Calculated properties

F$_7$GeRb$_3$ [R-3m]; r²SCAN shifted to the HSE06 gap; optical absorption edge at 1 μm⁻¹ (direct transitions only) 6.73 eV; theoretical absorption threshold measured from the band-gap energy 0.17 eV; optical absorption edge at 10 μm⁻¹ (direct transitions only) 9.60 eV; direct-transition absorption coefficient α(589 nm) 0.00 per μm; ideal PCE at 0.5 μm absorber thickness (direct transitions only) 0.0 %
MoN$_4$Sr$_3$ [Pmn2$_1$]; r²SCAN shifted to the HSE06 gap; optical absorption edge at 1 μm⁻¹ (direct transitions only) 3.42 eV; theoretical absorption threshold measured from the band-gap energy 0.23 eV; optical absorption edge at 10 μm⁻¹ (direct transitions only) 3.77 eV; direct-transition absorption coefficient α(589 nm) 0.00 per μm; ideal PCE at 0.5 μm absorber thickness (direct transitions only) 1.6 %
Tb3CuSiS7 [P63]; r²SCAN shifted to the HSE06 gap (remark: 4f levels left out); optical absorption edge at 1 μm⁻¹ (direct transitions only) 3.14 eV; theoretical absorption threshold measured from the band-gap energy 0.47 eV; optical absorption edge at 10 μm⁻¹ (direct transitions only) 3.71 eV; direct-transition absorption coefficient α(589 nm) 0.00 per μm; ideal PCE at 0.5 μm absorber thickness (direct transitions only) 3.1 %
HfLi$_8$O$_6$ [R-3]; r²SCAN shifted to the HSE06 gap; optical absorption edge at 1 μm⁻¹ (direct transitions only) 7.45 eV; theoretical absorption threshold measured from the band-gap energy 0.31 eV; optical absorption edge at 10 μm⁻¹ (direct transitions only) 7.54 eV; direct-transition absorption coefficient α(589 nm) 0.00 per μm; ideal PCE at 0.5 μm absorber thickness (direct transitions only) 0.0 %
C$_7$H$_5$KO$_5$S [P-1]; r²SCAN+rVV10 shifted to the HSE06 gap; optical absorption edge at 1 μm⁻¹ (direct transitions only) 4.70 eV; theoretical absorption threshold measured from the band-gap energy 0.07 eV; optical absorption edge at 10 μm⁻¹ (direct transitions only) 4.71 eV; direct-transition absorption coefficient α(589 nm) 0.00 per μm; ideal PCE at 0.5 μm absorber thickness (direct transitions only) 0.0 %
C10H22I2N10NiS2 [P-1]; r²SCAN+rVV10 shifted to the HSE06 gap; optical absorption edge at 1 μm⁻¹ (direct transitions only) 5.07 eV; theoretical absorption threshold measured from the band-gap energy 0.12 eV; optical absorption edge at 10 μm⁻¹ (direct transitions only) 5.75 eV; direct-transition absorption coefficient α(589 nm) 0.00 per μm; ideal PCE at 0.5 μm absorber thickness (direct transitions only) 0.0 %
SrNiP2O7 [P21/c]; r²SCAN+U shifted to the HSE06 gap; optical absorption edge at 1 μm⁻¹ (direct transitions only) 5.47 eV; theoretical absorption threshold measured from the band-gap energy 0.38 eV; optical absorption edge at 10 μm⁻¹ (direct transitions only) 5.92 eV; direct-transition absorption coefficient α(589 nm) 0.00 per μm; ideal PCE at 0.5 μm absorber thickness (direct transitions only) 0.0 %
Br$_6$KLiNp [P-31c]; r²SCAN+rVV10 shifted to the HSE06 gap; optical absorption edge at 1 μm⁻¹ (direct transitions only) 3.23 eV; theoretical absorption threshold measured from the band-gap energy 0.05 eV; optical absorption edge at 10 μm⁻¹ (direct transitions only) 3.82 eV; direct-transition absorption coefficient α(589 nm) 0.00 per μm; ideal PCE at 0.5 μm absorber thickness (direct transitions only) 1.1 %
PbScO2F [P4mm]; r²SCAN shifted to the HSE06 gap; optical absorption edge at 1 μm⁻¹ (direct transitions only) 3.84 eV; theoretical absorption threshold measured from the band-gap energy 0.20 eV; optical absorption edge at 10 μm⁻¹ (direct transitions only) 4.88 eV; direct-transition absorption coefficient α(589 nm) 0.00 per μm; ideal PCE at 0.5 μm absorber thickness (direct transitions only) 0.2 %
N$_3$Na$_4$Tc [Cc]; r²SCAN shifted to the HSE06 gap; optical absorption edge at 1 μm⁻¹ (direct transitions only) 3.03 eV; theoretical absorption threshold measured from the band-gap energy 0.13 eV; optical absorption edge at 10 μm⁻¹ (direct transitions only) 3.98 eV; direct-transition absorption coefficient α(589 nm) 0.00 per μm; ideal PCE at 0.5 μm absorber thickness (direct transitions only) 4.1 %
Ra(BF4)Cl [Pmn21]; r²SCAN shifted to the HSE06 gap; optical absorption edge at 1 μm⁻¹ (direct transitions only) 7.19 eV; theoretical absorption threshold measured from the band-gap energy 0.14 eV; optical absorption edge at 10 μm⁻¹ (direct transitions only) 8.46 eV; direct-transition absorption coefficient α(589 nm) 0.00 per μm; ideal PCE at 0.5 μm absorber thickness (direct transitions only) 0.0 %
H$_2$O$_{10}$S$_2$U [P2$_1$/c]; r²SCAN shifted to the HSE06 gap; optical absorption edge at 1 μm⁻¹ (direct transitions only) 4.87 eV; theoretical absorption threshold measured from the band-gap energy 0.03 eV; optical absorption edge at 10 μm⁻¹ (direct transitions only) 5.17 eV; direct-transition absorption coefficient α(589 nm) 0.00 per μm; ideal PCE at 0.5 μm absorber thickness (direct transitions only) 0.0 %
AsO2 [P21/m]; r²SCAN+rVV10 shifted to the HSE06 gap; optical absorption edge at 1 μm⁻¹ (direct transitions only) 5.12 eV; theoretical absorption threshold measured from the band-gap energy 0.15 eV; optical absorption edge at 10 μm⁻¹ (direct transitions only) 5.16 eV; direct-transition absorption coefficient α(589 nm) 0.00 per μm; ideal PCE at 0.5 μm absorber thickness (direct transitions only) 0.0 %
GaCrO3 [C2/c]; r²SCAN+U shifted to the HSE06 gap; optical absorption edge at 1 μm⁻¹ (direct transitions only) 4.77 eV; theoretical absorption threshold measured from the band-gap energy 0.12 eV; optical absorption edge at 10 μm⁻¹ (direct transitions only) 5.44 eV; direct-transition absorption coefficient α(589 nm) 0.00 per μm; ideal PCE at 0.5 μm absorber thickness (direct transitions only) 0.0 %
C$_{11}$H$_{15}$NO$_4$ [P2$_1$]; r²SCAN+rVV10 shifted to the HSE06 gap; optical absorption edge at 1 μm⁻¹ (direct transitions only) 4.49 eV; theoretical absorption threshold measured from the band-gap energy 0.01 eV; optical absorption edge at 10 μm⁻¹ (direct transitions only) 4.59 eV; direct-transition absorption coefficient α(589 nm) 0.00 per μm; ideal PCE at 0.5 μm absorber thickness (direct transitions only) 0.0 %
FeC$_2$O$_4$·2H$_2$O [C2/c]; r²SCAN+U+rVV10 shifted to the HSE06 gap; optical absorption edge at 1 μm⁻¹ (direct transitions only) 4.15 eV; theoretical absorption threshold measured from the band-gap energy 1.33 eV; optical absorption edge at 10 μm⁻¹ (direct transitions only) 5.72 eV; direct-transition absorption coefficient α(589 nm) 0.00 per μm; ideal PCE at 0.5 μm absorber thickness (direct transitions only) 0.8 %
Cl$_6$CsNaTe [P312]; r²SCAN shifted to the HSE06 gap with spin–orbit coupling; optical absorption edge at 1 μm⁻¹ (direct transitions only) 3.63 eV; theoretical absorption threshold measured from the band-gap energy 0.07 eV; optical absorption edge at 10 μm⁻¹ (direct transitions only) 3.63 eV; direct-transition absorption coefficient α(589 nm) 0.00 per μm; ideal PCE at 0.5 μm absorber thickness (direct transitions only) 0.8 %
Ca$_2$HoO$_6$Sb [R3]; r²SCAN shifted to the HSE06 gap (remark: 4f levels left out); optical absorption edge at 1 μm⁻¹ (direct transitions only) 5.85 eV; theoretical absorption threshold measured from the band-gap energy 0.28 eV; optical absorption edge at 10 μm⁻¹ (direct transitions only) 6.25 eV; direct-transition absorption coefficient α(589 nm) 0.00 per μm; ideal PCE at 0.5 μm absorber thickness (direct transitions only) 0.0 %
I$_4$NpRb [P-1]; r²SCAN+rVV10 shifted to the HSE06 gap; optical absorption edge at 1 μm⁻¹ (direct transitions only) 2.81 eV; theoretical absorption threshold measured from the band-gap energy 0.08 eV; optical absorption edge at 10 μm⁻¹ (direct transitions only) 3.96 eV; direct-transition absorption coefficient α(589 nm) 0.00 per μm; ideal PCE at 0.5 μm absorber thickness (direct transitions only) 6.4 %
C16H15FN2O4 [P-1]; r²SCAN+rVV10 shifted to the HSE06 gap; optical absorption edge at 1 μm⁻¹ (direct transitions only) 4.18 eV; theoretical absorption threshold measured from the band-gap energy 0.01 eV; optical absorption edge at 10 μm⁻¹ (direct transitions only) 4.28 eV; direct-transition absorption coefficient α(589 nm) 0.00 per μm; ideal PCE at 0.5 μm absorber thickness (direct transitions only) 0.0 %
CaCoF4 [I41/a]; r²SCAN+U shifted to the HSE06 gap; optical absorption edge at 1 μm⁻¹ (direct transitions only) 5.90 eV; theoretical absorption threshold measured from the band-gap energy 0.02 eV; optical absorption edge at 10 μm⁻¹ (direct transitions only) 7.34 eV; direct-transition absorption coefficient α(589 nm) 0.00 per μm; ideal PCE at 0.5 μm absorber thickness (direct transitions only) 0.0 %
F$_6$FeHHg [P1]; r²SCAN+U shifted to the HSE06 gap; optical absorption edge at 1 μm⁻¹ (direct transitions only) 4.82 eV; theoretical absorption threshold measured from the band-gap energy 0.38 eV; optical absorption edge at 10 μm⁻¹ (direct transitions only) 5.29 eV; direct-transition absorption coefficient α(589 nm) 0.00 per μm; ideal PCE at 0.5 μm absorber thickness (direct transitions only) 0.0 %
H$_6$K$_2$PtS$_6$ [P-3]; r²SCAN+rVV10 shifted to the HSE06 gap; optical absorption edge at 1 μm⁻¹ (direct transitions only) 3.18 eV; theoretical absorption threshold measured from the band-gap energy 0.11 eV; optical absorption edge at 10 μm⁻¹ (direct transitions only) 3.40 eV; direct-transition absorption coefficient α(589 nm) 0.00 per μm; ideal PCE at 0.5 μm absorber thickness (direct transitions only) 2.8 %
Rb2Li2GeS4 [C2/c]; r²SCAN+rVV10 shifted to the HSE06 gap; optical absorption edge at 1 μm⁻¹ (direct transitions only) 4.13 eV; theoretical absorption threshold measured from the band-gap energy 0.30 eV; optical absorption edge at 10 μm⁻¹ (direct transitions only) 4.37 eV; direct-transition absorption coefficient α(589 nm) 0.00 per μm; ideal PCE at 0.5 μm absorber thickness (direct transitions only) 0.0 %
Mg(BF4)F [C2/c]; r²SCAN shifted to the HSE06 gap; optical absorption edge at 1 μm⁻¹ (direct transitions only) 10.05 eV; theoretical absorption threshold measured from the band-gap energy 0.13 eV; optical absorption edge at 10 μm⁻¹ (direct transitions only) 11.64 eV; direct-transition absorption coefficient α(589 nm) 0.00 per μm; ideal PCE at 0.5 μm absorber thickness (direct transitions only) 0.0 %
K$_3$S$_6$Sr$_2$U [C2/m]; r²SCAN+rVV10 shifted to the HSE06 gap; optical absorption edge at 1 μm⁻¹ (direct transitions only) 3.51 eV; theoretical absorption threshold measured from the band-gap energy 0.67 eV; optical absorption edge at 10 μm⁻¹ (direct transitions only) 3.86 eV; direct-transition absorption coefficient α(589 nm) 0.00 per μm; ideal PCE at 0.5 μm absorber thickness (direct transitions only) 1.7 %
B$_2$CaGeO$_6$ [C2/c]; r²SCAN shifted to the HSE06 gap; optical absorption edge at 1 μm⁻¹ (direct transitions only) 6.88 eV; theoretical absorption threshold measured from the band-gap energy 0.39 eV; optical absorption edge at 10 μm⁻¹ (direct transitions only) 7.18 eV; direct-transition absorption coefficient α(589 nm) 0.00 per μm; ideal PCE at 0.5 μm absorber thickness (direct transitions only) 0.0 %
KNbSi2O7 [P4bm]; r²SCAN shifted to the HSE06 gap; optical absorption edge at 1 μm⁻¹ (direct transitions only) 5.55 eV; theoretical absorption threshold measured from the band-gap energy 0.28 eV; optical absorption edge at 10 μm⁻¹ (direct transitions only) 5.70 eV; direct-transition absorption coefficient α(589 nm) 0.00 per μm; ideal PCE at 0.5 μm absorber thickness (direct transitions only) 0.0 %
CaCo3Si4O12 [P1]; r²SCAN+U shifted to the HSE06 gap; optical absorption edge at 1 μm⁻¹ (direct transitions only) 4.33 eV; theoretical absorption threshold measured from the band-gap energy 0.30 eV; optical absorption edge at 10 μm⁻¹ (direct transitions only) 6.44 eV; direct-transition absorption coefficient α(589 nm) 0.00 per μm; ideal PCE at 0.5 μm absorber thickness (direct transitions only) 0.0 %
FrAg2Br3 [Cmcm]; r²SCAN+rVV10 shifted to the HSE06 gap; optical absorption edge at 1 μm⁻¹ (direct transitions only) 3.24 eV; theoretical absorption threshold measured from the band-gap energy 0.07 eV; optical absorption edge at 10 μm⁻¹ (direct transitions only) 4.15 eV; direct-transition absorption coefficient α(589 nm) 0.00 per μm; ideal PCE at 0.5 μm absorber thickness (direct transitions only) 2.6 %
NaO$_7$P$_2$Yb [P2$_1$/c]; r²SCAN shifted to the HSE06 gap; optical absorption edge at 1 μm⁻¹ (direct transitions only) 5.05 eV; theoretical absorption threshold measured from the band-gap energy 0.04 eV; optical absorption edge at 10 μm⁻¹ (direct transitions only) 11.34 eV; direct-transition absorption coefficient α(589 nm) 0.00 per μm; ideal PCE at 0.5 μm absorber thickness (direct transitions only) 0.0 %
perovskite GaLuO$_3$ [Pnma]; r²SCAN shifted to the HSE06 gap; optical absorption edge at 1 μm⁻¹ (direct transitions only) 5.78 eV; theoretical absorption threshold measured from the band-gap energy 0.04 eV; optical absorption edge at 10 μm⁻¹ (direct transitions only) 6.39 eV; direct-transition absorption coefficient α(589 nm) 0.00 per μm; ideal PCE at 0.5 μm absorber thickness (direct transitions only) 0.0 %